Q: What does PBEsol at r²SCAN's lattice give for Li on In's site in bixbyite In2O3 in Ia-3 (charge 0, C2 symmetry)?
A: The average Li–O bond length (4 bonds of the defect Li, 80-site supercell, single k-point) is 2.092 Å and the oxygen–oxygen bond distance in the defect centre (cell of 80 sites, Brillouin zone sampled at one point) is 1.493 Å.

Q: What does r²SCAN+rVV10//rev-vdW-DF2 give for the reaction HCOOH* → HCOO* + H* on Ru(0001) precovered with 2.5 acac per nm² (1.59 nm² cell, acac: acetylacetonate) (remark: the same calculation in rev-vdW-DF2 missed its lab check on clean surfaces' barriers)?
A: The activation energy from the adsorbed reactant is 0.47 eV and the reverse activation barrier from the separately adsorbed products is 1.84 eV.

Q: What does rev-vdW-DF2 give for the band of the symmetric N-C stretch of CH3 bonded to N (mixed with the rock of CH3 bonded to N; the higher in wavenumber of 2 such; one mode per cell) at the reacting site after the step SiMe2(NMe2)2 → SiMe2(NMe2)* + NMe2* on Al2O3(0001) (α phase, bare surface) (in-plane cell area of 1.4 nm²) (remark: such values missed their lab check in r2SCAN+rVV10; other bonds also changed, which the equation doesn't show; the product may have lower forms)?
A: The harm. freq. is 973 cm⁻¹.

Q: What does DFT (PBEsol) give for an ordered alloy with Cd on 1 of 8 In sites in InP in F-43m (neutral In7CdP8 cell of symmetry F-43m, in tension along [111], other stresses relaxed) (remark: not checked against measurements; earlier instabilities weren't tested)?
A: The ideal strength in tension (first peak of the true stress vs. strain curve) is 12.6 GPa, the engineering tensile strain at peak stress is 17.5 % and the solute-induced relative change in the host's ideal strength in tension is 0.7 %.

Q: What does PBEsol + Landauer transport give for W substituting for Cu at the Σ5 (310)[001] symmetric tilt grain boundary in θ-CuAl2 (solute coverage 1.1 atoms/nm²) (remark: the same calculation in r2SCAN missed its lab check on pure metals' clean boundaries; may include another fault beside the boundary; may not be converged)?
A: The excess specific resistance relative to the clean boundary is 0.383 fΩ m², the specific resistance (resistance × area) is 0.830 fΩ m², the ⟨R⟩, average electron reflection probability is 44.3 % and the area-normalized Landauer conductance is 0.5333 ×10¹⁵ S/m².

Task: estimate the one-shot HSE06 on r²SCAN+rVV10 orbitals and geometries result for a freestanding Hf0.5Zr0.5O2 membrane with (001) faces and 6 cation layers, derived from the tetragonal P42/nmc polymorph (1 O replaced (2 Cl for each) per 26 Å² surface cell per side, layer-by-layer Hf/Zr ordering, indices of the 3.6 × 3.6 × 5.2 Å bulk cell) (remark: not checked against measurements; it may have no barrier to the lower form; only metastable; the k-mesh can miss a band edge).
Answer: calculated Eg (counting any surface states) 4.6 eV

Q: What does HISS give for an O vacancy with added S near the interface of amorphous Al2O3 on amorphous InGaZnO4 (0.7 Å into the amorphous InGaZnO4 from interface 2) (remark: one site in one model; one charge is only metastable; the glass itself may hold the carrier; the passivant doesn't stay bonded at the defect; includes a wider rearrangement of the stack; an unsure charge correction; its depth differs with its charge; the same calculation in HSE06 missed its lab check)?
A: The Fermi level above the amorphous InGaZnO4 VBM at which charge states +6 and +5 have equal formation energy is 4.06 eV.

Q: What does HSE06+D3(BJ)//r²SCAN+rVV10 give for a single F adatom on monolayer 1T-PtSe2 (remark: not checked against measurements)?
A: The energy of adsorption from the free atom (negative for stable adsorption) is -1.816 eV.

Q: What does ωB97X-D3(BJ) give for the reactant complex (RC) for the ligand-exchange reaction WO(CH3)2F2 + Al(CH3)3 → WO(CH3)3F + Al(CH3)2F in the gas phase (total electron spin 0)?
A: The ΔS with respect to the free reactants at 298 K and 1 bar is -159.0 J/(mol K), the O–Al distance for the extra bond between the two reactants is 2.01 Å, the MBO of the extra O–Al bond between the two reactants is 0.39 and the Hirshfeld group charge Q of the atoms originating from the first reactant is 0.27 e.

Q: What does r²SCAN ΔSCF on r²SCAN+rVV10 geometries give for an O atom (bonded to C, and to Hf of the surface) of intact adsorbed EtCOOH on clean monoclinic HfO2(-111) surface (adsorbate coverage of 0.76 per nm²) (remark: its lab check passed, but had no case like this; at best metastable, as a reacted form is lower; a bond of the surface opens)?
A: The O 1s core-level binding energy (CLBE, from the surface's pre-adsorption vacuum level, aligned to one measured peak) is 536.42 eV, the ΔBE(O 1s) vs. the substrate peak is 0.94 eV, the initial-state component of the O 1s binding energy shift with respect to the substrate line is -0.04 eV and the final-state component of the O 1s CLS (referenced to the substrate line) is 0.98 eV.

Task: estimate the HSE06 ΔSCF on r²SCAN+rVV10 geometries result for a surface O atom (bonded to H and Ge, and to Zr of the adsorbate; 0.1 Å above the adsorbate-free surface's top heavy atom) beside the adsorbed product of the step O-H* + ZrCl4 → O-ZrCl3* + HCl on Ge(100)-2×1 surface saturated with H–Ge–Ge–OH dimers, all oriented the same way within a row (adsorbate coverage of 0.78 per nm²) (remark: its lab check passed, but had no case like this; the product may have lower forms).
Answer: O 1s core-level binding energy (CLBE, from the surface's pre-adsorption vacuum level, aligned to one measured peak) 536.97 eV

Q: What does a mean-field microkinetic model on rev-vdW-DF2 (worse than guessing on published processes) give for thermally driven ALD of molybdenum on Mo(111) with [Mo(η5-C5H5)(CO)2(NO)] in the first half-cycle and O2 in the second (doses: 10 Pa for 2 s then 100 Pa for 10 s, with 5 s purges) (remark: this model missed its lab check; the growth of metal is probably false, as such processes give oxides; the precursor already loosens a ligand as it lands; the model has no sink for the precursor's carbon, so any that stays limits growth; no sign that the precursor is stable; saturation is unsure, as dense layers rebuild the surface; rests on which adsorbates are assumed to crowd each other; the precursor may go on decomposing, so the real window may end far lower; the film may be impure)?
A: The ALD process window, max. temperature (50–400 °C scanned) is 400 °C.